First-principles data

[r2SCAN-L] hcp nickel (space group P63/mmc), under uniaxial strain of -1.5% in the [0001] direction: net magnetization = 0.66 Bohr magnetons per atom [lab value: unstrained Ni (fcc, Fm-3m): saturation moment per atom = 0.61 μB (0 K)]
[HSE03] tetragonal Ti2Co (space group I4/mmm), under uniaxial strain of +2.4% in the [110] direction: net magnetization = 0.16 Bohr magnetons per atom
[MN15-L] monoclinic FePd2Ni (space group P2/m): net magnetization = 1.16 Bohr magnetons per atom
[PBEsol+SOC] Mg2CuAs2O8 (space group P-1): net magnetization = 0.08 Bohr magnetons per atom
[GGA-PBEsol] trigonal SrNi2O6 (space group P-31m): net magnetization = 0.22 Bohr magnetons per atom
[rev-vdW-DF2] trigonal ReV2S2Se4 (space group P3m1): net magnetization = 0.22 Bohr magnetons per atom
[rev-vdW-DF2] MoReS4 (space group P-6m2): net magnetization = 0.07 Bohr magnetons per atom
[GGA-PBEsol] Mn2GeSn (space group P4/mmm) (remark: not the ground state): net magnetization = 0.84 Bohr magnetons per atom
[optB88-vdW] orthorhombic NpPt (space group Cmcm), under biaxial strain of +1% in the (001) plane: net magnetization = 1.94 Bohr magnetons per atom
[HSE] hexagonal SrCoSb (space group P63/mmc), constrained to the SrPdSb lattice: net magnetization = 0.67 Bohr magnetons per atom
[r²SCAN] cubic Mn4Co8ZnIn3 (space group Pm-3m), +1% equibiaxial strain in (110), other strain components zero: net magnetization = 1.48 Bohr magnetons per atom
[PBEsol+SOC] tetragonal EuCo4P3 (space group P4/mmm): net magnetization = 0.85 Bohr magnetons per atom